r²SCAN+rVV10 predicts that WF6 adsorbed on β-Si3N4(0001) with 6.0 Cl and 6.0 NH per nm² (coverage 0.67 per nm², intact) (remark: at best metastable, as a reacted form is lower in r2SCAN+rVV10) has a total Bader charge summed over the adsorbate atoms, net of nuclear charge of -0.02 e and a change in vacuum level on adsorption of -0.03 eV. rev-vdW-DF2 gives O atom on ethylbenzene-precovered Ru(101̄5), 1.8 PhEt per nm² (1.69 nm² cell, PhEt: ethylbenzene) a q_Bader(ads) of -0.86 e, a ΔΦ (after minus before adsorption) of 0.10 eV and a top harmonic vibrational frequency of the adsorbed species of 543 1/cm. rev-vdW-DF2 predicts that the SiCl₄ adsorbate on the silicon-terminated (101̄2) face of TaSi₂ already covered by 11.8 additional silicon atoms per square nanometer (periodic surface cell of 1.53 square nanometres) has a q_Bader(ads) of -0.04 e, a ΔΦ (after minus before adsorption) of -0.08 eV and a top harmonic vibrational frequency of the adsorbed species of 591 1/cm. rev-vdW-DF2 gives HCl adsorbed on Si-terminated IrSi(011) (axes b < a < c) precovered with 5.1 OH per nm² (1.57 nm² cell) a q_Bader(ads) of -0.03 e, a ΔΦ (after minus before adsorption) of 0.27 eV and a top harmonic vibrational frequency of the adsorbed species of 2128 1/cm. rev-vdW-DF2 predicts that ZrBr on ZrSi₂(021) (axes c < a < b), Si termination has a q_Bader(ads) of 0.78 e, a ΔΦ (after minus before adsorption) at one adsorbate per 0.92 nm² of 0.34 eV and a top harmonic vibrational frequency of the adsorbed species of 281 1/cm. r²SCAN+rVV10 predicts that ZnEt2 adsorbed on Ge(111), with one H on each top Ge atom (molecular adsorption, coverage 0.80 nm⁻²) has a total Bader charge summed over the adsorbate atoms, net of nuclear charge of -0.03 e and a change in vacuum level on adsorption of 0.03 eV. rev-vdW-DF2 gives I atom adsorbed on Rh(111) at a Cl precoverage of 6.0 nm⁻² (periodic surface cell of 1.01 square nanometres) a q_Bader(ads) of 0.04 e, a ΔΦ (after minus before adsorption) of -0.02 eV and a top harmonic vibrational frequency of the adsorbed species of 129 1/cm. rev-vdW-DF2 predicts that NH₂NH adsorbed on the Mo(110) surface precovered with 4.5 × 10^14 N(CH₃)₂/cm² (periodic surface cell of 1.12 square nanometres) (remark: the layer rearranges into a higher form than its reference, and a lower one may exist) has a q_Bader(ads) of -0.52 e, a ΔΦ (after minus before adsorption) of -0.15 eV and a top harmonic vibrational frequency of the adsorbed species of 3343 1/cm.